We ran DFT-r2SCAN on Sr$_2$ZrF$_8$ [I$\bar{4}$2m] and found that its effective mass of holes in the a–b plane is 8.5 m_e and its hole effective mass along the c axis is 5.5 m_e.
When BaMg$_4$Zn$_9$ [I4/mcm] is calculated with DFT-r2SCAN, the abs. cross section per particle volume (small sphere in water, 400–700 nm) is 10 μm²/μm³ and the abs. cross section per particle volume (small sphere in water, 700–1350 nm) is 3.3 μm²/μm³.